First-principles data

According to DFT-LDA, C₁₆H₈Br₂N₂O₂ (P2₁/c, monoclinic) (remark: doubtful: it includes the strain energy of another functional's geometry) has a formation energy of -0.16 eV per atom.

At the r2SCAN meta-GGA level, CuAl (P-6m2, hexagonal) shows a density of states within about 0.2 eV of the Fermi level of 0.263 states/eV per atom, a mean Fermi velocity of 11.87 10⁵ m/s and an energy relative to the Cmcm structure of 156.9 meV/atom.

At the MACE-MPA-0 (machine-learned potential) level, VGa₂ (Fddd, orthorhombic) shows a volume of 17.0 Å³ per atom.

At the EAM (force field) level, Mo4WAl (C2/m) (-1% biaxial strain in the (001) plane) shows an energy relative to the unstrained cell of 3.814 meV/atom and a mean in-plane stress, positive in tension of -3.850 GPa.

At the MACE-MPA-0 (machine-learned potential) level, Ti₂Mo₃ (C2/m, monoclinic) shows a volume of 15.8 Å³ per atom.

According to TM, ThRhAs (F-43m, cubic) has an onset of strong absorption (10 per μm) of 1.289 eV, a reflectance at 589 nm of 40.26 %, a refractive index at 589 nm of 2.884, an extinction coefficient at 589 nm of 2.055, a refractive index at 193 nm of 1.766 and an extinction coefficient at 193 nm of 2.878.

At the DFT-LDA level, Y₆Ag₄AlGa (C2/m, monoclinic) (+2.4% biaxial strain in the (010) plane, other dimensions held) shows a calculated band gap of 0.00 eV.

At the GGA-PBEsol level, Ba₂In₂O₅ (P2₁/c, monoclinic) shows an onset of strong absorption (10 per μm) of 2.993 eV, a reflectance at 589 nm of 13.59 %, a refractive index at 589 nm of 2.167, an extinction coefficient at 589 nm of 0.048, a refractive index at 193 nm of 1.921 and an extinction coefficient at 193 nm of 0.793.

At the LAK level, Al₄N₂PSb (Amm2, orthorhombic) shows a density of states within about 0.2 eV of the Fermi level of 0.235 states/eV per atom.

According to PET-MAD-S 1.6 (machine-learned potential), Hg₃Zn₂CdSe₃Te₃ (Cm, monoclinic) has a shear modulus (Hill average) of 16.85 GPa, a Young's modulus (Hill average) of 44.96 GPa, a Poisson's ratio (Hill average) of 0.334, a longitudinal speed of sound in a polycrystal of 3.168 km/s, a transverse speed of sound in a polycrystal of 1.580 km/s and an elastic Debye temperature of 169.8 K.

According to GGA-PBEsol, Ba2Pt3CuSn4 (P-4m2) has a density of states within about 0.2 eV of the Fermi level of 0.505 states/eV per atom.

According to DFT-LDA, C₆H₄ClNO (P2₁, monoclinic) has a calculated band gap of 0.41 eV.

At the SevenNet-0 (machine-learned potential) level, Mn₂Ni₄SiGe (P4/mmm, tetragonal) shows a bulk modulus of 145 GPa.

At the HSE06 hybrid DFT level, SnGeCSi₅ (P222, orthorhombic) shows a calculated band gap of 0.00 eV.

According to HSE06 hybrid DFT, CaB₂Se₄ (I4/m, tetragonal) has an electron effective mass of 0.88 electron masses.

At the BEEF-vdW level, SrCo₂O₃ (Cmmm, orthorhombic) (remark: doubtful) shows a magnetic moment of 0.47 μB per atom.

At the GGA-PBEsol level, Sr2Ni2SnSi3 (Cm) (+1.5% uniaxial strain along [100]) shows a volume of 19.4 Å³ per atom.

At the GGA-PBEsol level, ScTiPd₆ (P4/mmm, tetragonal) (+2% biaxial strain in the (001) plane) shows a calculated band gap of 0.00 eV.

At the TASK level, PuSe₂ (P4/nmm, tetragonal) shows a calculated band gap of 0.00 eV.

At the PET-MAD-S 1.6 (machine-learned potential) level, FrNa₂Ag₃Sb₂ (R-3m, rhombohedral) shows a bulk modulus of 19 GPa.

At the PBEsol+D3(BJ) level, CsTlIn₂ICl₃ (Cm, monoclinic) (remark: doubtful: it includes the strain energy of another functional's geometry) shows an energy relative to the Pm order of -17.29 meV/atom.

At the DFT-LDA level, W₂GaC (R3m, rhombohedral) shows a density of states within about 0.2 eV of the Fermi level of 0.608 states/eV per atom and a mean Fermi velocity of 4.582 10⁵ m/s.

At the BLYP level, Cd₃Zn₄SSe₆ (Cm, monoclinic) shows a hole mass (harmonic mean over directions) of 0.236 m_e.

At the GGA-PBEsol level, B1 BaO shows an electron effective mass of 0.49 electron masses. Experiment gives BaO (phase not stated) an electron mass of 0.59 m_e (600 K, Hall mobility).